DFT results

[PBEsol+DMFT] NbPt3Zn2 (space group P4/mmm): largest lasting moment of a d shell in the paramagnet = 0.144 μB, largest instantaneous moment of a d shell = 1.728 μB, mass enhancement of the quasiparticles = 1.059
[HLE17] FeCd3Se4 (space group P-42m): magnetic moment = 0.0 μB/atom
[DFT-r2SCAN] CaPtCN (space group P4/nmm), on the lattice of CaNiCN: mean distance to the nearest neighbour = 1.756 Å, mean distance from the Pt site to its 4 nearest neighbours = 2.196 Å
[LDA (VWN)] HfRhNiCu (space group Pmmm): density of states within about 0.2 eV of the Fermi level = 0.299 states/eV per atom, mean Fermi velocity = 2.883 10⁵ m/s
[DFT-PBEsol] Ta10NiIr (space group P-1): volume = 17 Å³/atom
[HISS] SrIn4AgPd2 (space group Immm): volume = 22 Å³/atom
[DFT-PBEsol] RuRh2In (space group Fm-3m) (remark: without LO-TO splitting): highest zone-center phonon = 191 cm-1
[r2SCAN+rVV10] YTeH (space group C2/m): volume = 32 Å³/atom